Calculated properties

PBE predicts that a two-dimensional crystal of Ga6Te3Se2S (strained +2% along both in-plane axes) (remark: doubtful) has an ionization potential (IP) of 5.6 eV.
PET-OMat-S (machine-learned potential) predicts that AsAl2BN4 (Pm, no. 6) has a polycrystalline shear modulus in the Voigt-Reuss-Hill approximation of 60.46 GPa, a VRH Young's modulus of 163.0 GPa, a ν_VRH of 0.348, a polycrystalline longitudinal sound velocity of 7.886 km/s, a speed of sound (shear waves, polycrystal) of 3.810 km/s and an elastic-constant Debye temperature TD of 596.7 K.